Relaxed structures from a DFT study of SiH2Cl2 adsorbed on Ni/Si-terminated NiSi(111) precovered with 8.6 CO per nm²

They can include metastable forms and reference structures, such as a clean host or a free molecule. Learned potentials proposed many of the starting structures, and made any amorphous part.

A slab (C10Cl2H2Ni42O10Si49), relaxed in rev-vdW-DF2 with the first 51 atoms held:
115
Lattice="12.2077 0 0 -3.6401 9.4845 0 0 0 27.5" pbc="T T F"
Si 10.925 0.632 6
Si 5.643 3.794 6
Si 0.36 6.955 6
Ni 10.224 2.833 6.214
Ni 4.942 5.995 6.214
Ni -0.341 9.156 6.214
Si 5.426 0.475 6.349
Si 0.144 3.637 6.349
Si 7.069 6.798 6.349
Si 1.746 1.488 6.425
Si 8.671 4.65 6.425
Si 3.389 7.811 6.425
Ni 3.874 2.291 6.56
Ni -1.409 5.453 6.56
Ni 5.516 8.614 6.56
Si 8.455 1.331 6.774
Si 3.172 4.492 6.774
Si -2.11 7.654 6.774
Ni 6.365 2.25 7.511
Ni 1.083 5.412 7.511
Ni 8.008 8.573 7.511
Ni -0.119 1.743 7.78
Ni 6.806 4.905 7.78
Ni 1.523 8.066 7.78
Si 9.998 2.662 8.517
Si 4.716 5.824 8.517
Si -0.567 8.985 8.517
Ni 2.372 1.702 8.731
Ni 9.297 4.863 8.731
Ni 4.015 8.025 8.731
Si 6.102 0.357 8.942
Si 4.499 2.505 8.866
Si 0.82 3.518 8.942
Si -0.783 5.667 8.866
Si 7.745 6.68 8.942
Si 6.142 8.828 8.866
Ni 8.229 1.16 9.077
Ni 2.947 4.321 9.077
Ni -2.336 7.483 9.077
Si 0.603 0.2 9.291
Si 7.528 3.361 9.291
Si 2.246 6.522 9.291
Ni 10.721 1.119 10.028
Ni 5.438 4.28 10.028
Ni 0.156 7.441 10.028
Ni 4.236 0.612 10.296
Ni -1.046 3.773 10.296
Ni 5.879 6.934 10.296
Si 2.147 1.531 11.033
Si 9.072 4.692 11.033
Si 3.789 7.854 11.033
Ni 8.357 6.858 11.204
Ni 6.681 0.577 11.285
Ni 1.388 3.743 11.303
Si 8.838 1.38 11.352
Si 5.196 2.417 11.431
Si 3.563 4.557 11.377
Si -1.705 7.677 11.397
Si 6.858 8.703 11.437
Ni 2.04 6.331 11.462
Ni 7.303 3.204 11.634
Si -0.073 5.547 11.557
Ni -3.25 9.473 11.622
Si -0.292 2.236 11.873
Si 6.501 5.419 11.892
Si 1.31 8.509 11.88
Ni 9.749 3.107 12.594
Ni 4.966 8.918 12.641
Ni -0.794 9.462 12.579
Ni 3.315 2.644 12.654
Ni -1.995 5.782 12.826
Ni 4.29 6.292 12.778
Si 8.164 6.619 13.515
Si 6.457 0.336 13.612
Si 2.184 6.584 13.717
Ni 5.87 2.59 13.818
Si 1.144 3.66 13.777
Si 0.942 0.443 13.871
Si 9.517 1.153 13.888
Si 7.907 3.808 13.867
Ni 7.413 8.826 13.868
Si 4.198 4.332 13.997
Si -1.104 7.558 13.976
Ni -0.608 2.099 14.247
Si 3.871 1.225 14.268
Ni 6.227 5.427 14.31
Si 5.353 7.567 14.35
Ni 1.027 8.527 14.292
Si -1.544 4.238 14.402
Ni 0.171 5.725 14.489
C 8.047 0.148 14.552
C 2.78 3.244 14.594
C -2.026 8.694 15.282
O 3.07 2.153 15.469
O 4.603 8.591 15.501
C 6.156 2.387 15.564
C 9.125 4.037 15.562
C 7.368 8.635 15.645
C -0.423 2.135 16.035
C 6.336 5.505 16.097
C 1.246 8.596 16.066
C -0.078 5.735 16.263
O -1.994 8.72 16.481
O 6.293 2.218 16.695
O 8.853 3.97 16.718
O 7.399 8.524 16.791
O -0.238 2.198 17.165
Cl 3.121 5.44 17.216
O 6.431 5.575 17.238
O 1.423 8.649 17.198
O -0.254 5.717 17.399
Cl 4.483 8.056 18.86
Si 3.42 6.32 19.073
H 2.083 6.625 19.63
H 4.205 5.366 19.888

A slab (C10Cl2H2Ni42O10Si49), relaxed in rev-vdW-DF2 with the first 51 atoms held:
115
Lattice="12.2077 0 0 -3.6401 9.4845 0 0 0 27.5" pbc="T T F"
Si 10.925 0.632 6
Si 5.643 3.794 6
Si 0.36 6.955 6
Ni 10.224 2.833 6.214
Ni 4.942 5.995 6.214
Ni -0.341 9.156 6.214
Si 5.426 0.475 6.349
Si 0.144 3.637 6.349
Si 7.069 6.798 6.349
Si 1.746 1.488 6.425
Si 8.671 4.65 6.425
Si 3.389 7.811 6.425
Ni 3.874 2.291 6.56
Ni -1.409 5.453 6.56
Ni 5.516 8.614 6.56
Si 8.455 1.331 6.774
Si 3.172 4.492 6.774
Si -2.11 7.654 6.774
Ni 6.365 2.25 7.511
Ni 1.083 5.412 7.511
Ni 8.008 8.573 7.511
Ni -0.119 1.743 7.78
Ni 6.806 4.905 7.78
Ni 1.523 8.066 7.78
Si 9.998 2.662 8.517
Si 4.716 5.824 8.517
Si -0.567 8.985 8.517
Ni 2.372 1.702 8.731
Ni 9.297 4.863 8.731
Ni 4.015 8.025 8.731
Si 6.102 0.357 8.942
Si 4.499 2.505 8.866
Si 0.82 3.518 8.942
Si -0.783 5.667 8.866
Si 7.745 6.68 8.942
Si 6.142 8.828 8.866
Ni 8.229 1.16 9.077
Ni 2.947 4.321 9.077
Ni -2.336 7.483 9.077
Si 0.603 0.2 9.291
Si 7.528 3.361 9.291
Si 2.246 6.522 9.291
Ni 10.721 1.119 10.028
Ni 5.438 4.28 10.028
Ni 0.156 7.441 10.028
Ni 4.236 0.612 10.296
Ni -1.046 3.773 10.296
Ni 5.879 6.934 10.296
Si 2.147 1.531 11.033
Si 9.072 4.692 11.033
Si 3.789 7.854 11.033
Ni 8.358 6.858 11.204
Ni 6.679 0.578 11.289
Ni 1.386 3.742 11.303
Si 8.837 1.378 11.351
Si 5.192 2.418 11.432
Si 3.562 4.557 11.379
Si -1.703 7.678 11.397
Si 6.859 8.703 11.435
Ni 2.041 6.33 11.462
Ni 7.303 3.204 11.632
Si -0.072 5.546 11.559
Ni -3.249 9.473 11.623
Si -0.293 2.236 11.872
Si 6.502 5.418 11.892
Si 1.308 8.507 11.879
Ni 9.751 3.106 12.591
Ni 4.967 8.913 12.64
Ni -0.793 9.464 12.58
Ni 3.308 2.65 12.657
Ni -1.994 5.783 12.825
Ni 4.292 6.29 12.779
Si 8.166 6.618 13.513
Si 6.46 0.321 13.613
Si 2.192 6.585 13.72
Ni 5.879 2.581 13.808
Si 1.148 3.652 13.789
Si 0.944 0.452 13.871
Si 9.516 1.149 13.881
Si 7.913 3.81 13.865
Ni 7.418 8.825 13.864
Si 4.203 4.333 14.004
Si -1.108 7.561 13.979
Ni -0.615 2.095 14.247
Si 3.889 1.227 14.257
Ni 6.233 5.424 14.309
Ni 1.025 8.522 14.293
Si -1.537 4.239 14.397
Si 5.358 7.564 14.35
Ni 0.175 5.727 14.479
C 8.051 0.142 14.553
C 2.788 3.244 14.603
C -2.025 8.707 15.283
O 3.091 2.143 15.47
C 6.216 2.373 15.544
O 4.611 8.588 15.504
C 9.136 4.041 15.561
C 7.376 8.608 15.638
C -0.526 2.098 16.041
C 6.351 5.493 16.097
C 1.204 8.658 16.071
C -0.056 5.739 16.256
O -1.987 8.744 16.481
O 6.382 2.195 16.67
O 8.869 3.976 16.718
O 7.408 8.475 16.781
O -0.436 2.12 17.184
O 6.459 5.552 17.237
Cl 3.22 5.97 17.185
O 1.35 8.785 17.201
O -0.212 5.712 17.395
H 1.833 3.483 17.678
H 4.295 3.413 17.996
Si 3.037 4.164 18.198
Cl 2.786 4.554 20.191

A slab (C10Cl2H2Ni42O10Si49), relaxed in rev-vdW-DF2 with the first 51 atoms held:
115
Lattice="12.2077 0 0 -3.6401 9.4845 0 0 0 27.5" pbc="T T F"
Si 10.925 0.632 6
Si 5.643 3.794 6
Si 0.36 6.955 6
Ni 10.224 2.833 6.214
Ni 4.942 5.995 6.214
Ni -0.341 9.156 6.214
Si 5.426 0.475 6.349
Si 0.144 3.637 6.349
Si 7.069 6.798 6.349
Si 1.746 1.488 6.425
Si 8.671 4.65 6.425
Si 3.389 7.811 6.425
Ni 3.874 2.291 6.56
Ni -1.409 5.453 6.56
Ni 5.516 8.614 6.56
Si 8.455 1.331 6.774
Si 3.172 4.492 6.774
Si -2.11 7.654 6.774
Ni 6.365 2.25 7.511
Ni 1.083 5.412 7.511
Ni 8.008 8.573 7.511
Ni -0.119 1.743 7.78
Ni 6.806 4.905 7.78
Ni 1.523 8.066 7.78
Si 9.998 2.662 8.517
Si 4.716 5.824 8.517
Si -0.567 8.985 8.517
Ni 2.372 1.702 8.731
Ni 9.297 4.863 8.731
Ni 4.015 8.025 8.731
Si 6.102 0.357 8.942
Si 4.499 2.505 8.866
Si 0.82 3.518 8.942
Si -0.783 5.667 8.866
Si 7.745 6.68 8.942
Si 6.142 8.828 8.866
Ni 8.229 1.16 9.077
Ni 2.947 4.321 9.077
Ni -2.336 7.483 9.077
Si 0.603 0.2 9.291
Si 7.528 3.361 9.291
Si 2.246 6.522 9.291
Ni 10.721 1.119 10.028
Ni 5.438 4.28 10.028
Ni 0.156 7.441 10.028
Ni 4.236 0.612 10.296
Ni -1.046 3.773 10.296
Ni 5.879 6.934 10.296
Si 2.147 1.531 11.033
Si 9.072 4.692 11.033
Si 3.789 7.854 11.033
Ni 8.357 6.858 11.203
Ni 6.681 0.578 11.285
Ni 1.388 3.743 11.303
Si 8.839 1.38 11.352
Si 5.196 2.417 11.431
Si 3.563 4.556 11.377
Si -1.705 7.677 11.397
Si 6.857 8.703 11.438
Ni 2.04 6.33 11.461
Ni 7.303 3.204 11.634
Si -0.073 5.546 11.558
Ni -3.25 9.472 11.622
Si -0.292 2.236 11.874
Si 6.502 5.419 11.891
Si 1.311 8.509 11.88
Ni 9.749 3.106 12.594
Ni 4.964 8.92 12.643
Ni -0.794 9.461 12.579
Ni 3.316 2.643 12.654
Ni -1.995 5.782 12.826
Ni 4.289 6.291 12.777
Si 8.164 6.622 13.514
Si 6.458 0.337 13.613
Si 2.184 6.577 13.716
Ni 5.868 2.591 13.818
Si 1.143 3.66 13.777
Si 0.942 0.442 13.872
Si 9.515 1.153 13.892
Si 7.907 3.807 13.866
Ni 7.413 8.827 13.871
Si 4.195 4.334 14
Si -1.102 7.557 13.977
Ni -0.608 2.098 14.248
Si 3.871 1.222 14.269
Ni 6.227 5.427 14.306
Si 5.354 7.567 14.346
Ni 1.03 8.525 14.289
Si -1.545 4.238 14.403
Ni 0.17 5.724 14.489
C 8.046 0.146 14.558
C 2.778 3.241 14.592
C -2.026 8.692 15.284
O 3.069 2.151 15.468
O 4.603 8.584 15.505
C 6.151 2.399 15.566
C 9.121 4.044 15.561
C 7.364 8.644 15.647
C -0.419 2.137 16.036
C 6.337 5.532 16.088
C 1.297 8.597 16.056
C -0.083 5.74 16.265
O -1.998 8.718 16.482
O 6.288 2.241 16.698
O 8.844 3.993 16.717
O 7.387 8.538 16.794
O -0.232 2.199 17.165
O 6.432 5.641 17.227
O 1.533 8.661 17.177
Cl 3.118 5.326 17.255
O -0.27 5.726 17.398
H 4.259 7.69 18.466
Si 3.696 6.403 18.936
H 4.654 5.565 19.691
Cl 2.05 6.753 20.102

A slab (C10Cl2H2Ni42O10Si49), relaxed in rev-vdW-DF2 with the first 51 atoms held:
115
Lattice="12.2077 0 0 -3.6401 9.4845 0 0 0 27.5" pbc="T T F"
Si 10.925 0.632 6
Si 5.643 3.794 6
Si 0.36 6.955 6
Ni 10.224 2.833 6.214
Ni 4.942 5.995 6.214
Ni -0.341 9.156 6.214
Si 5.426 0.475 6.349
Si 0.144 3.637 6.349
Si 7.069 6.798 6.349
Si 1.746 1.488 6.425
Si 8.671 4.65 6.425
Si 3.389 7.811 6.425
Ni 3.874 2.291 6.56
Ni -1.409 5.453 6.56
Ni 5.516 8.614 6.56
Si 8.455 1.331 6.774
Si 3.172 4.492 6.774
Si -2.11 7.654 6.774
Ni 6.365 2.25 7.511
Ni 1.083 5.412 7.511
Ni 8.008 8.573 7.511
Ni -0.119 1.743 7.78
Ni 6.806 4.905 7.78
Ni 1.523 8.066 7.78
Si 9.998 2.662 8.517
Si 4.716 5.824 8.517
Si -0.567 8.985 8.517
Ni 2.372 1.702 8.731
Ni 9.297 4.863 8.731
Ni 4.015 8.025 8.731
Si 6.102 0.357 8.942
Si 4.499 2.505 8.866
Si 0.82 3.518 8.942
Si -0.783 5.667 8.866
Si 7.745 6.68 8.942
Si 6.142 8.828 8.866
Ni 8.229 1.16 9.077
Ni 2.947 4.321 9.077
Ni -2.336 7.483 9.077
Si 0.603 0.2 9.291
Si 7.528 3.361 9.291
Si 2.246 6.522 9.291
Ni 10.721 1.119 10.028
Ni 5.438 4.28 10.028
Ni 0.156 7.441 10.028
Ni 4.236 0.612 10.296
Ni -1.046 3.773 10.296
Ni 5.879 6.934 10.296
Si 2.147 1.531 11.033
Si 9.072 4.692 11.033
Si 3.789 7.854 11.033
Ni 8.356 6.858 11.204
Ni 6.679 0.577 11.289
Ni 1.389 3.742 11.3
Si 8.837 1.379 11.352
Si 5.194 2.418 11.431
Si 3.564 4.56 11.378
Si -1.705 7.675 11.397
Si 6.857 8.703 11.436
Ni 2.04 6.331 11.462
Ni 7.302 3.204 11.634
Si -0.071 5.545 11.561
Ni -3.25 9.472 11.622
Si -0.293 2.235 11.871
Si 6.5 5.419 11.893
Si 1.309 8.509 11.88
Ni 9.75 3.107 12.592
Ni 4.965 8.917 12.642
Ni -0.795 9.461 12.576
Ni 3.312 2.653 12.653
Ni -1.994 5.781 12.827
Ni 4.291 6.292 12.782
Si 8.166 6.619 13.514
Si 6.458 0.329 13.617
Si 2.189 6.592 13.717
Ni 5.869 2.586 13.814
Si 1.147 3.653 13.779
Si 0.944 0.446 13.871
Si 9.517 1.153 13.885
Si 7.908 3.804 13.867
Ni 7.416 8.827 13.866
Si 4.196 4.335 14.01
Si -1.107 7.557 13.98
Ni -0.609 2.097 14.246
Si 3.877 1.224 14.252
Ni 6.232 5.426 14.31
Ni 1.022 8.526 14.295
Si -1.544 4.238 14.401
Si 5.358 7.568 14.351
Ni 0.178 5.721 14.477
C 8.05 0.149 14.556
C 2.781 3.241 14.601
C -2.029 8.699 15.283
O 3.073 2.137 15.458
O 4.611 8.593 15.505
C 6.153 2.395 15.562
C 9.129 4.026 15.563
C 7.37 8.626 15.641
C -0.457 2.122 16.037
C 6.358 5.498 16.096
C 1.184 8.664 16.074
C -0.01 5.693 16.256
O -1.996 8.729 16.481
O 6.285 2.238 16.695
O 8.863 3.944 16.72
O 7.398 8.505 16.786
O -0.309 2.168 17.173
O 6.475 5.56 17.236
Cl 3.243 6.02 17.175
O 1.311 8.793 17.206
O -0.125 5.624 17.399
Cl 2.867 3.006 18.607
Si 3.184 4.993 18.975
H 4.502 5.169 19.627
H 2.051 5.541 19.753

A slab (C10Cl2H2Ni42O10Si49), relaxed in rev-vdW-DF2 with the first 51 atoms held:
115
Lattice="12.2077 0 0 -3.6401 9.4845 0 0 0 27.5" pbc="T T F"
Si 10.925 0.632 6
Si 5.643 3.794 6
Si 0.36 6.955 6
Ni 10.224 2.833 6.214
Ni 4.942 5.995 6.214
Ni -0.341 9.156 6.214
Si 5.426 0.475 6.349
Si 0.144 3.637 6.349
Si 7.069 6.798 6.349
Si 1.746 1.488 6.425
Si 8.671 4.65 6.425
Si 3.389 7.811 6.425
Ni 3.874 2.291 6.56
Ni -1.409 5.453 6.56
Ni 5.516 8.614 6.56
Si 8.455 1.331 6.774
Si 3.172 4.492 6.774
Si -2.11 7.654 6.774
Ni 6.365 2.25 7.511
Ni 1.083 5.412 7.511
Ni 8.008 8.573 7.511
Ni -0.119 1.743 7.78
Ni 6.806 4.905 7.78
Ni 1.523 8.066 7.78
Si 9.998 2.662 8.517
Si 4.716 5.824 8.517
Si -0.567 8.985 8.517
Ni 2.372 1.702 8.731
Ni 9.297 4.863 8.731
Ni 4.015 8.025 8.731
Si 6.102 0.357 8.942
Si 4.499 2.505 8.866
Si 0.82 3.518 8.942
Si -0.783 5.667 8.866
Si 7.745 6.68 8.942
Si 6.142 8.828 8.866
Ni 8.229 1.16 9.077
Ni 2.947 4.321 9.077
Ni -2.336 7.483 9.077
Si 0.603 0.2 9.291
Si 7.528 3.361 9.291
Si 2.246 6.522 9.291
Ni 10.721 1.119 10.028
Ni 5.438 4.28 10.028
Ni 0.156 7.441 10.028
Ni 4.236 0.612 10.296
Ni -1.046 3.773 10.296
Ni 5.879 6.934 10.296
Si 2.147 1.531 11.033
Si 9.072 4.692 11.033
Si 3.789 7.854 11.033
Ni 8.354 6.858 11.21
Ni 6.683 0.58 11.285
Ni 1.387 3.737 11.292
Si 8.842 1.386 11.355
Si 5.196 2.418 11.43
Si 3.559 4.555 11.37
Si -1.705 7.672 11.403
Si 6.856 8.706 11.434
Ni 2.038 6.33 11.459
Ni 7.305 3.206 11.634
Si -0.071 5.54 11.575
Ni -3.249 9.471 11.62
Si -0.3 2.231 11.872
Si 6.498 5.417 11.89
Si 1.312 8.514 11.878
Ni 9.747 3.108 12.608
Ni 4.965 8.93 12.639
Ni -0.792 9.46 12.578
Ni 3.311 2.645 12.652
Ni -1.995 5.777 12.839
Ni 4.294 6.296 12.758
Si 8.153 6.602 13.519
Si 6.464 0.347 13.615
Si 2.202 6.611 13.706
Ni 5.87 2.6 13.81
Si 1.144 3.634 13.756
Si 0.943 0.434 13.868
Si 9.518 1.156 13.909
Si 7.906 3.825 13.872
Ni 7.417 8.822 13.862
Si 4.184 4.335 13.979
Si -1.09 7.552 13.986
Si 3.874 1.227 14.264
Ni -0.606 2.094 14.254
Ni 6.194 5.423 14.306
Si 5.367 7.571 14.33
Ni 1.036 8.539 14.29
Si -1.547 4.232 14.426
Ni 0.198 5.704 14.441
C 8.049 0.144 14.561
C 2.775 3.246 14.597
C -2.007 8.701 15.287
O 3.072 2.153 15.466
O 4.611 8.574 15.495
C 6.113 2.421 15.565
C 9.091 4.169 15.558
C 7.404 8.553 15.629
C -0.342 2.105 16.03
C 6.111 5.492 16.103
C 1.302 8.598 16.061
C 0.191 5.644 16.229
O -1.965 8.741 16.484
O 6.201 2.283 16.704
O 8.763 4.307 16.694
O 7.456 8.357 16.763
O -0.065 2.144 17.142
O 5.961 5.562 17.238
O 1.539 8.643 17.181
O 0.267 5.546 17.372
Cl 8.934 1.063 18.03
H 10.218 3.442 19.072
Si 9.2 2.465 19.521
Cl 7.437 3.45 19.882
H 9.594 1.738 20.75
